Simulation summary

marcasite-type iron diselenide, cobalt substitutional on iron, 1 of 8 replaced by GGA-PBEsol (remark: doubtful) => net spin moment of the cell 0.905 μB, largest spin moment on one atom 0.383 μB
Ta2W4C5N (Cm) by r²SCAN => formation energy -0.34 eV/atom